[PBE] LiBiHf₂O₆ (No. 12), -0.8% biaxial strain in the (001) plane: lattice constant a = 10.57 Å, lattice constant b = 5.664 Å, lattice constant c = 5.484 Å, density = 7.260 g/cm³, mean distance to the nearest neighbour = 2.029 Å, shortest distance from Hf to its first shell of neighbours = 1.890 Å
[r²SCAN] CoNiAl₂ (No. 4): shortest distance from Al to its first shell of neighbours = 2.358 Å, longest distance from Al to its first shell of neighbours = 2.875 Å
[PBEsol] CeRhCd₂In₃ (No. 115), +1% biaxial strain in the (100) plane: volume = 22.8 Å³/atom
[SevenNet-0 (machine-learned potential)] Tl₂Al₂SO₃ (No. 166): elastic constant C44 = 14.61 GPa, Poisson's ratio (Hill average) = 0.349, longitudinal speed of sound in a polycrystal = 4.213 km/s, transverse speed of sound in a polycrystal = 2.030 km/s, elastic Debye temperature = 250.3 K
[r²SCAN+rVV10] WMoTe4 (P-6m2), at 1.5 GPa: calculated smallest direct gap = 1.008 eV
[PBE] In₃GaP₂As₂ (No. 160): lattice constant a = 4.216 Å, lattice constant c = 41.37 Å, density = 4.896 g/cm³, mean distance to the nearest neighbour = 2.534 Å
[PET-OMat-S (machine-learned potential)] CuNiSeTe (No. 160): bulk modulus = 85 GPa
[PBEsol] VCoSi (F-43m), +3% uniaxial strain along [001]: energy relative to the unstrained cell = 9.078 meV/atom, uniaxial stress, positive in tension = 7.405 GPa